crystal & symmetry & system & theory & remark & result & measured \\
\hline
InP & - & at a pressure of 4 GPa & rSCAN & - & hole mass (harmonic mean over directions) 0.189 m_e & InP (zincblende, F-43m) at ambient pressure: hole mass = 0.6 m_e \\
ZrCoAs & F-43m & - & DFT (LDA) & - & hole mass (harmonic mean over directions) 1.183 m_e; shear modulus (Hill average) 93.05 GPa; Young's modulus (Hill average) 237.7 GPa; elastic constant C11 317.0 GPa; elastic constant C12 108.0 GPa & - \\
trigonal ZrSiC2 & P3m1 & +2.4% strain along [11-20], no Poisson relaxation & PW91 & doubtful & hole mass (harmonic mean over directions) 0.335 m_e & - \\
cubic ZrCoP & F-43m & - & DFT-r2SCAN & - & hole mass (harmonic mean over directions) 1.180 m_e & - \\
diamond (C) & - & ε_biax = +1.6% in the (001) plane, all other strains zero & revPBE & - & hole mass (harmonic mean over directions) 0.336 m_e & unstrained C (diamond, Fd-3m): hole mass = 0.75 m_e (300 K, density-of-states) \\
trigonal AlBPSb & P3m1 & at a pressure of 12 GPa & DFT-r2SCAN & - & hole mass (harmonic mean over directions) 0.302 m_e & - \\
tetragonal ordered Ga0.5Al0.5P & P-4m2 & - & DFT-PBE & - & hole mass (harmonic mean over directions) 0.280 m_e & - \\
wurtzite CdSe & P6_3mc & at a pressure of 3 GPa & revPBE & - & hole mass (harmonic mean over directions) 0.214 m_e & CdSe (P63mc) at ambient pressure: hole mass = 0.6 m_e (density-of-states) \\
MgO & Fm-3m & -1.2% biaxial strain in the (111) plane & WC & - & hole mass (harmonic mean over directions) 0.851 m_e; energy relative to the unstrained cell 3.380 meV/atom; mean in-plane stress, positive in tension -4.904 GPa & - \\
zincblende AlP & - & +1.5% (001) biaxial strain & TPSS & - & hole mass (harmonic mean over directions) 0.355 m_e; energy relative to the unstrained cell 3.556 meV/atom; mean in-plane stress, positive in tension 1.877 GPa & - \\
cubic BAs & F-43m & - & DFT-PBEsol & - & hole mass (harmonic mean over directions) 0.234 m_e & - \\
cubic Rb2Te & - & - & PBE+D3(BJ) & doubtful & hole mass (harmonic mean over directions) 2.250 m_e & - \\